Calculated properties

| compound | space group | method | density of states within about 0.2 eV of the Fermi level [states/eV per atom] | mean Fermi velocity [10⁵ m/s] | elastic constant C11 [GPa] | elastic constant C12 [GPa] | elastic constant C44 [GPa] |
|---|---|---|---|---|---|---|---|
| AgInSn | #216 | PBEsol | 0.370 | 9.553 | 53.09 | 57.56 | -6.14 |